{"formula": "amorphous SiO₂ with 4.1×10¹⁴ OH/cm²", "case": "reaction [C2H3O2]* + Mo(PhEt)2 → [C2H3O2]Mo(PhEt)* + PhEt (Mo(PhEt)2 = bis(ethylbenzene)molybdenum) at a full inhibitor layer of acetic acid (bound by AcOH + OH* → C2H3O2* + H2O; 3.4 per nm²), in-plane cell area 1.45 nm², pressure of the gas 10 Pa", "xc": "transition-state theory on HSE06-D3(BJ)//r²SCAN+rVV10", "remark": "not checked against measurements; from a constrained structure, not a true saddle; one patch of a glass that a learned potential made; the slab has a lower form; with estimated vibrations", "Arrhenius activation energy at 250 °C, relative to the adsorbed state [eV]": 2.30, "log10[k(250 °C)/s⁻¹] for the adsorbed precursor state reacting": -9.4, "log10 of the backward rate constant (s⁻¹) at 250 °C": 4.9, "log10 of the reactive sticking probability at 250 °C": -21.8}